DFT results

Crystal; Space group; Case; Theory; Remark; Result
α-quartz SiO2; P3221; C on Si's site next to C on Si's site, charge +1, C1 symmetry, local vibrational mode: the 5th highest of 5, mostly of atoms other than the defect's C and C; r²SCAN; "its lab check passed, but had no case like this; may lie within the host's longitudinal optical band"; vibrational frequency in the harmonic approximation 1239 cm-1
hydrogenated amorphous silicon nitride (a-SiN:H, 20 at.% H, Si44N62H26 supercell); -; one H2 molecule, most favorable site in one cell, center to nearest glass atom 2.37 Å before insertion, shortest contact after insertion 2.38 Å for H–H; r2SCAN+rVV10; "not checked against measurements; the glass is a bond-switching model"; "solution energy (relative to the free gas, negative if bound) -0.16 eV; zero-point energy correction to the solution energy 0.06 eV"
Ti3AlC(001)/m-HfO2(001)/Ti3AlC(001) MIM structure; -; "added N atom (bonded to 2 Al at 2.00 Å, 3 Ti at 2.14 to 2.27 Å and 1 Hf at 2.75 Å; 0.4 Å outside the electrode's outer plane) at interstitial N (0.4 Å outside the electrode's outer plane) in a stack"; r²SCAN; "one small model of the interface; the stack's own moments are left out"; Bader charge on N in the ground state -2.20 e
EtCpH adsorbed on Ru/Si-terminated CsCl-type RuSi(110); -; EtCpH: 1-ethylcyclopentadiene; detailed balance with unit sticking on optB88-vdW//rev-vdW-DF2; the same calculation in rev-vdW-DF2 missed its lab check on binding energies; "base-10 logarithm of the desorption rate constant in s⁻¹ at 200 °C 5.2; base-10 logarithm of the desorption rate constant in s⁻¹ at 300 °C 7.6; base-10 logarithm of the desorption rate constant in s⁻¹ at 400 °C 9.2"